Simulation summary

Mo4Nb3W4, (100)-oriented film, with a thickness of about 14 Å, orientation given in the ordered crystal's own axes by r2SCAN → density of states N(E) averaged over approximately E_F ± 0.2 eV 0.544 states/eV per atom
tetragonal PdTa5W4 (P4/mmm) by PBEsol (remark: without LO-TO splitting) → highest Γ-point phonon frequency 196 1/cm
Sc2CoNiGa10 (P4/mmm), neutral C interstitial, 28-atom cell by LDA → density of states N(E) averaged over approximately E_F ± 0.4 eV 0.349 states/eV per atom
ScNiAl4 (P21/m), (110) surface, 3.8 Å film by r2SCAN → average nearest-neighbour interatomic distance 2.405 Å, distance between the top and bottom atomic planes of the slab 2.742 Å, shortest interatomic contact 2.309 Å
rhombohedral Ni3Ti4 (R-3), Hf-for-Ti substitution (HfTi) (site 1 of 3), 1-in-16 replacement by r2SCAN+rVV10 → energy of substitution 0.69 eV
tetragonal AgLa3Mg2(101) surface (P4/mmm), 11.0 Å thick film by SG4 → γ_surf 1.00 J/m2
monoclinic S8Sn2TiV (P2/m) by HSE06+D3(BJ) → magnetic moment 0.08 Bohr magnetons per atom
monoclinic As8P3SbTa6 (Cm), distant pair by PBEsol (remark: doubtful: the reference from which the result counts may be unsound) → binding energy E_b of the defect pair (negative for attraction) -0.012 eV